Within HSE06+D3, Cu3 Se2 Ta1 Te2 [P3m1] is found to have a volume of 19.8 Å³/atom. Within DFT-r2SCAN, BeZrTe [I4/mmm] (remark: the magnetic order is undecided) is found to have a largest atomic moment of 0.56 μB, a magnetisation of 0.00 T, a size of the spin polarisation at Fermi level of 0.0 % and a lead of parallel spins over the best other order of -1 meV per magnetic atom. Within r2SCAN+U, Bi2Mn12O25 [I4/m] is found to have a calculated band gap of 0.00 eV. Within DFT-PBE, CaPtGe [Pnma] is found to have a density of 8.49 g/cm³, a cohesive energy of 4.63 eV/atom and a states at Fermi level of 0.45 per eV per atom. MgGa2GeO6 [R3] was studied in r2SCAN+rVV10, where its density equals 5.78 g/cm³, its energy above competing phases equals 31 meV/atom and its cohesive energy equals 5.16 eV/atom. Pd6Tl2H [Fm-3m] was studied in DFT-r2SCAN, where its formation energy equals -0.25 eV/atom. Hf4 Hg1 Ru1 [P4/mmm] was studied in r2SCAN+rVV10, where its formation energy equals -0.37 eV/atom. Within DFT-r2SCAN, Na2 O6 Te1 Zr1 [P2₁/c] is found to have a hole self-trapping energy of 0.62 eV and a depth of the self-trapped hole's level of 1.87 eV.